- AlGaN2 in C222, no. 21, Hg incorporated on the Al sublattice, under -1.5% of biaxial strain in the (110) plane ({100} on the underlying cubic axes), 1 in 8: GGA-PBEsol (remark: doubtful: the moment doesn't fit the electron count, so bands are partly filled on this k-mesh) calculated largest energy gap near the Fermi level 1.841 eV, calculated HOMO-LUMO energy gap ΔEHL 0.000 eV